DFT results

## Hf₃Zn₂In in P4/mmm, +1% uniaxial deformation along [001], cell otherwise fixed
r2SCAN meta-GGA results
softest optical mode frequency at q = 0 (negative if unstable): 62.06 cm^-1